Simulation summary

When BaCaN4 in C2 (+1.5% shear strain between [001] and [010]) is calculated with OFR2, the electronic density of states near the Fermi level (within about 0.2 eV) is 0.459 states/eV per atom. We ran r2SCAN on Sc2MnNi3 in Cmmm and found that its electronic density of states near the Fermi level (within about 0.2 eV) is 0.680 states/eV per atom, its electron spin polarization in an energy window around EF is -24.87 % and its largest local spin magnetic moment μ_spin is 3.770 μ_B. When Nb5Ag2 in I4/mmm (+2.4% biaxial strain in the (110) plane, other dimensions held) is calculated with r2SCAN, the electronic density of states near the Fermi level (within about 0.2 eV) is 0.860 states/eV per atom, the strain energy per atom is 19.05 meV/atom and the mean in-plane stress (negative in compression) is 7.056 GPa. We ran r2SCAN on Sr2Ir4CuSb3 in P-4m2 and found that its electronic density of states near the Fermi level (within about 0.2 eV) is 0.507 states/eV per atom. When Ni3CuAl2 in P3m1 (-2.4% biaxial strain in the (11-20) plane) is calculated with LDA, the electronic density of states near the Fermi level (within about 0.2 eV) is 0.616 states/eV per atom, the strain energy per atom is 13.03 meV/atom and the mean in-plane stress (negative in compression) is -7.702 GPa. We ran PBEsol on Au5Zn3 in P4/mmm (+1.5% biaxial strain in the (001) plane) and found that its electronic density of states near the Fermi level (within about 0.2 eV) is 0.236 states/eV per atom, its strain energy per atom is 2.259 meV/atom and its mean in-plane stress (negative in compression) is 1.800 GPa. We ran LDA on L12 Pt3Ag (+1.5% uniaxial strain along [111]) and found that its electronic density of states near the Fermi level (within about 0.2 eV) is 0.954 states/eV per atom and its Fermi-surface average of vF is 4.126 10⁵ m/s. We ran r2SCAN on Ga5N2PAs2 in Imm2 and found that its electronic density of states near the Fermi level (within about 0.2 eV) is 0.011 states/eV per atom. We ran r2SCAN on distorted 1T-NbTe2 (-1.5% biaxial strain in the (100) plane) and found that its electronic density of states near the Fermi level (within about 0.2 eV) is 0.410 states/eV per atom. When Cu2Se3 in Cmcm is calculated with r2SCAN, the electronic density of states near the Fermi level (within about 0.2 eV) is 0.490 states/eV per atom. We ran r2SCAN on TaCoRh6 in P4/mmm and found that its electronic density of states near the Fermi level (within about 0.2 eV) is 0.829 states/eV per atom, its electron spin polarization in an energy window around EF is -19.33 % and its largest local spin magnetic moment μ_spin is 2.267 μ_B. When CoGa2Al6 in P-62m is calculated with HSE06, the electronic density of states near the Fermi level (within about 0.2 eV) is 0.226 states/eV per atom. When Pd2AuSn in P4/mmm is calculated with TM, the electronic density of states near the Fermi level (within about 0.2 eV) is 0.609 states/eV per atom and the Fermi-surface average of vF is 4.629 10⁵ m/s. We ran PBEsol+SOC on TaMnRh6 in P4/mmm and found that its electronic density of states near the Fermi level (within about 0.2 eV) is 0.944 states/eV per atom, its largest local spin magnetic moment μ_spin is 3.122 μ_B and its largest magnitude of the atomic orbital moment μL is 0.043 μ_B. When Sr2CoGe in R3m (+2% uniaxial strain along [0001]) is calculated with SG4, the electronic density of states near the Fermi level (within about 0.2 eV) is 1.025 states/eV per atom, the strain energy per atom is 1.171 meV/atom and the uniaxial normal stress (compression negative) is 0.705 GPa. When ZnIrF6 in R-3 is calculated with BEEF-vdW, the electronic density of states near the Fermi level (within about 0.2 eV) is 0.804 states/eV per atom, the electron spin polarization in an energy window around EF is -98.44 % and the largest local spin magnetic moment μ_spin is 0.698 μ_B. When Hf2CrZn in P4/mmm is calculated with MS-PBEl, the electronic density of states near the Fermi level (within about 0.2 eV) is 1.001 states/eV per atom and the Fermi-surface average of vF is 3.033 10⁵ m/s. We ran r2SCAN on CaCd in Pnma and found that its electronic density of states near the Fermi level (within about 0.2 eV) is 0.767 states/eV per atom, its G_VRH is 13.96 GPa, its VRH-averaged elastic modulus E is 36.52 GPa, its νH is 0.308, its longitudinal sound velocity vl (polycrystalline) is 3.441 km/s and its polycrystalline transverse sound velocity is 1.813 km/s. We ran r2SCAN on Zr2PtNi3In2 in P-4m2 and found that its electronic density of states near the Fermi level (within about 0.2 eV) is 0.697 states/eV per atom. We ran PBEsol on CSi4 in Imm2 (+4.5% biaxial strain in the (001) plane, other dimensions held) (remark: doubtful: the k-mesh, or the interpolation on it, may be too coarse) and found that its electronic density of states near the Fermi level (within about 0.2 eV) is 0.047 states/eV per atom. When Zr4C2AsO in R-3m is calculated with SG4, the electronic density of states near the Fermi level (within about 0.2 eV) is 0.405 states/eV per atom. We ran WC on Hf2CSe in P63/mmc (+2.4% biaxial strain in the (0001) plane) and found that its electronic density of states near the Fermi level (within about 0.2 eV) is 0.184 states/eV per atom. When MgMnIrPt in F-43m is calculated with HSEsol (remark: not the ground state), the electronic density of states near the Fermi level (within about 0.2 eV) is 0.303 states/eV per atom, the electron spin polarization in an energy window around EF is 13.84 %, the G_VRH is 79.11 GPa, the VRH-averaged elastic modulus E is 206.3 GPa, the elastic tensor component C11 is 234.5 GPa and the elastic tensor component C12 is 146.3 GPa. When TaFe2 in Fd-3m is calculated with rMS-RPBEl, the electronic density of states near the Fermi level (within about 0.2 eV) is 0.856 states/eV per atom, the electron spin polarization in an energy window around EF is -35.38 % and the largest local spin magnetic moment μ_spin is 1.648 μ_B.